| compound | symmetry | functional | result |
|---|---|---|---|
| RhZn2 | I41/amd | r2SCAN | field gradient Vzz (Rh) 5.20 ×10²¹ V/m²; field gradient's asymmetry (Rh) 0.17 |
| Ba3Pt4In4 | Immm | r2SCAN | field gradient Vzz (In) -8.05 ×10²¹ V/m²; field gradient's asymmetry (In) 0.34; quadrupole coupling size (In) 150 MHz; highest NQR line (In) 24.8 MHz |
| La3Fe2Cu2Si4 | Immm | r2SCAN | field gradient Vzz (Fe) 0.90 ×10²¹ V/m²; field gradient's asymmetry (Fe) 0.28; field gradient Vzz (Cu) 6.53 ×10²¹ V/m²; field gradient's asymmetry (Cu) 0.36; quadrupole coupling size (Cu) 34.8 MHz; highest NQR line (Cu) 17.8 MHz |
| La4Pd3Si | Pmm2 | r2SCAN | field gradient Vzz (Si) -2.05 ×10²¹ V/m²; field gradient's asymmetry (Si) 0.48 |
| Y4Cu2Ga5 | P2/m | r2SCAN | field gradient Vzz (Cu) 5.14 ×10²¹ V/m²; field gradient's asymmetry (Cu) 0.54; quadrupole coupling size (Cu) 27.4 MHz; highest NQR line (Cu) 14.3 MHz |
| V3MnRu2 | P4/mmm | r2SCAN | field gradient Vzz (Mn) 0.08 ×10²¹ V/m²; field gradient's asymmetry (Mn) 0.00; quadrupole coupling size (Mn) 0.640 MHz; highest NQR line (Mn) 0.192 MHz; field gradient Vzz (Ru) 0.36 ×10²¹ V/m²; field gradient's asymmetry (Ru) 0.00 |
| VNi6Ge | P4/mmm | r2SCAN | field gradient Vzz (V) 1.11 ×10²¹ V/m²; field gradient's asymmetry (V) 0.00; quadrupole coupling size (V) 1.39 MHz; highest NQR line (V) 0.298 MHz; field gradient Vzz (Ge) 0.97 ×10²¹ V/m²; field gradient's asymmetry (Ge) 0.00 |
| Fr2CuH3 | C2/c | r2SCAN | field gradient Vzz (Fr) 22.3 ×10²¹ V/m²; field gradient's asymmetry (Fr) 0.37; field gradient Vzz (Cu) 18.0 ×10²¹ V/m²; field gradient's asymmetry (Cu) 0.05; quadrupole coupling size (Cu) 95.9 MHz; highest NQR line (Cu) 48.0 MHz |
| CaAgSn2 | Cmcm | r2SCAN | field gradient Vzz (Ca) -1.01 ×10²¹ V/m²; field gradient's asymmetry (Ca) 0.82; quadrupole coupling size (Ca) 0.995 MHz; highest NQR line (Ca) 0.198 MHz; field gradient Vzz (Ag) -3.57 ×10²¹ V/m²; field gradient's asymmetry (Ag) 0.28 |
| ZrAuZn3 | P21/m | r2SCAN | field gradient Vzz (Zr) 2.66 ×10²¹ V/m²; field gradient's asymmetry (Zr) 0.22; quadrupole coupling size (Zr) 11.3 MHz; highest NQR line (Zr) 3.37 MHz |
| MoPd6Al | P4/mmm | r2SCAN | field gradient Vzz (Al) 0.01 ×10²¹ V/m² |
| RbLiBa2I6 | R3 | r²SCAN+rVV10 | field gradient Vzz (Rb) 1.32 ×10²¹ V/m²; field gradient's asymmetry (Rb) 0.00; quadrupole coupling size (Rb) 4.28 MHz; highest NQR line (Rb) 2.14 MHz; field gradient Vzz (Li) 0.00 ×10²¹ V/m² |
| Sr2YSbO6 | P21/c | r2SCAN | field gradient Vzz (Sb) 0.81 ×10²¹ V/m²; field gradient's asymmetry (Sb) 0.88; quadrupole coupling size (Sb) 10.7 MHz; highest NQR line (Sb) 2.88 MHz |
| In4Sb3As | P-43m | r²SCAN+rVV10 | field gradient Vzz (In) 0.68 ×10²¹ V/m²; field gradient's asymmetry (In) 0.00; quadrupole coupling size (In) 12.7 MHz; highest NQR line (In) 2.12 MHz; field gradient Vzz (Sb) -3.46 ×10²¹ V/m²; field gradient's asymmetry (Sb) 0.00 |
| MgPt | P4/mmm | r2SCAN | field gradient Vzz (Mg) 0.33 ×10²¹ V/m²; field gradient's asymmetry (Mg) 0.00; quadrupole coupling size (Mg) 1.60 MHz; highest NQR line (Mg) 0.480 MHz |
| TlTiVCl6 | C2/c | r²SCAN+U+rVV10 | field gradient Vzz (V) 0.43 ×10²¹ V/m²; field gradient's asymmetry (V) 0.13; quadrupole coupling size (V) 0.544 MHz; highest NQR line (V) 0.116 MHz |
| Tl2AuTaS4 | Fddd | r²SCAN+rVV10 | field gradient Vzz (S) 8.53 ×10²¹ V/m²; field gradient's asymmetry (S) 0.10; quadrupole coupling size (S) 14.3 MHz; highest NQR line (S) 7.17 MHz |
| PrBiCu2O2S2 | P4mm | r2SCAN | field gradient Vzz (Bi) -17.6 ×10²¹ V/m²; field gradient's asymmetry (Bi) 0.00; quadrupole coupling size (Bi) 179 MHz; highest NQR line (Bi) 29.9 MHz; field gradient Vzz (Cu) -2.28 ×10²¹ V/m²; field gradient's asymmetry (Cu) 0.30 |
| Cs4TlCa3Br12 | Im-3m | r²SCAN+rVV10 | field gradient Vzz (Ca) -0.194 ×10²¹ V/m²; field gradient's asymmetry (Ca) 0.00; quadrupole coupling size (Ca) 0.191 MHz; highest NQR line (Ca) 0.041 MHz |
| NiV2Se4S2 | C2/m | r²SCAN+rVV10 | field gradient Vzz (Ni) -7.32 ×10²¹ V/m²; field gradient's asymmetry (Ni) 0.32; quadrupole coupling size (Ni) 28.7 MHz; highest NQR line (Ni) 14.6 MHz; field gradient Vzz (V) 2.33 ×10²¹ V/m²; field gradient's asymmetry (V) 0.51 |
| Nd5Fe2B6 | R-3m | r2SCAN | field gradient Vzz (Fe) 5.25 ×10²¹ V/m²; field gradient's asymmetry (Fe) 0.16; field gradient Vzz (B) 0.49 ×10²¹ V/m²; field gradient's asymmetry (B) 0.03; quadrupole coupling size (B) 0.477 MHz; highest NQR line (B) 0.239 MHz |
| SrAc2H8 | Immm | r2SCAN | field gradient Vzz (Sr) 2.52 ×10²¹ V/m²; field gradient's asymmetry (Sr) 0.09; quadrupole coupling size (Sr) 18.6 MHz; highest NQR line (Sr) 3.09 MHz; field gradient Vzz (Ac) -10.2 ×10²¹ V/m²; field gradient's asymmetry (Ac) 0.49 |
| BaLa2VO5 | Immm | r²SCAN+U | field gradient Vzz (Ba) 11.7 ×10²¹ V/m²; field gradient's asymmetry (Ba) 0.40; quadrupole coupling size (Ba) 66.9 MHz; highest NQR line (Ba) 34.3 MHz; field gradient Vzz (La) -14.4 ×10²¹ V/m²; field gradient's asymmetry (La) 0.24 |
| SrLa7 | Fm-3m | r2SCAN | field gradient Vzz (Sr) 0.00 ×10²¹ V/m² |
| Ca2Ir2ZnAl | Ibam | r2SCAN | field gradient Vzz (Ca) 0.56 ×10²¹ V/m²; field gradient's asymmetry (Ca) 0.49; quadrupole coupling size (Ca) 0.555 MHz; highest NQR line (Ca) 0.116 MHz; field gradient Vzz (Zn) 1.02 ×10²¹ V/m²; field gradient's asymmetry (Zn) 0.37 |
| Ba2CuZn3 | Fmmm | r2SCAN | field gradient Vzz (Cu) 5.09 ×10²¹ V/m²; field gradient's asymmetry (Cu) 0.09; quadrupole coupling size (Cu) 27.1 MHz; highest NQR line (Cu) 13.6 MHz |
| Ba2TbReO6 | Fm-3m | r2SCAN | field gradient Vzz (Ba) -0.14 ×10²¹ V/m²; field gradient's asymmetry (Ba) 0.00; quadrupole coupling size (Ba) 0.794 MHz; highest NQR line (Ba) 0.397 MHz; field gradient Vzz (O) 1.99 ×10²¹ V/m²; field gradient's asymmetry (O) 0.13 |
| C16H22N2O20P4Zn3 | P-1 | r²SCAN+rVV10 | field gradient Vzz (N) 1.63 ×10²¹ V/m²; field gradient's asymmetry (N) 0.08; quadrupole coupling size (N) 0.806 MHz; highest NQR line (N) 0.622 MHz |
| YNiCu2Ga4 | R-3m | r2SCAN | field gradient Vzz (Y) 0.45 ×10²¹ V/m²; field gradient's asymmetry (Y) 0.00; field gradient Vzz (Ni) -2.22 ×10²¹ V/m²; field gradient's asymmetry (Ni) 0.00; quadrupole coupling size (Ni) 8.68 MHz; highest NQR line (Ni) 4.34 MHz |
| SrYInBr6 | P-31c | r²SCAN+rVV10 | field gradient Vzz (In) 0.80 ×10²¹ V/m²; field gradient's asymmetry (In) 0.00; quadrupole coupling size (In) 15.0 MHz; highest NQR line (In) 2.49 MHz; field gradient Vzz (Br) -8.79 ×10²¹ V/m²; field gradient's asymmetry (Br) 0.90 |
| TaCrB | Pnma | r2SCAN | field gradient Vzz (Ta) 3.65 ×10²¹ V/m²; field gradient's asymmetry (Ta) 0.76; quadrupole coupling size (Ta) 280 MHz; highest NQR line (Ta) 56.3 MHz; field gradient Vzz (Cr) 3.16 ×10²¹ V/m²; field gradient's asymmetry (Cr) 0.45 |
| CaCdSnO4 | Imma | r2SCAN | field gradient Vzz (Ca) -2.27 ×10²¹ V/m²; field gradient's asymmetry (Ca) 0.66; quadrupole coupling size (Ca) 2.24 MHz; highest NQR line (Ca) 0.458 MHz; field gradient Vzz (Cd) 11.3 ×10²¹ V/m²; field gradient's asymmetry (Cd) 0.41 |